Computed values

With DFT-r2SCAN, we obtain for one extra Ga atom in titanium disilicide (space group No. 70) (occupying a Si site after displacing its Si atom) a Ga magnetic moment of 0 μ_B, a V_rel of 21.4 Å³, a minimum Ga-Si distance of 2.46 Å and a minimum Ga-Ti distance of 2.51 Å.